| compound | case | theory | remark | result |
|---|---|---|---|---|
| an O vacancy near the interface of SiO2 on Si(001) (model 3) | 5.7 Å into the amorphous SiO2 from interface 1, total charge 0, reaction: Si-Si + a free H atom → Si• + H-Si, or a bridge of H | RPBE | one path at one site in one model; not checked against measurements | E_a,rev 1.26 eV |
| the reaction Rh(CH2CHCH2)(CO)2* + O* → Rh(CH2CHCH2)(CO)* + CO2* on Rh(100) | - | rev-vdW-DF2 | this method missed its lab check; the saddle is only one stage's, and another may be higher; DFT didn't follow the whole path | ΔE‡ from the separately adsorbed reactants 1.10 eV |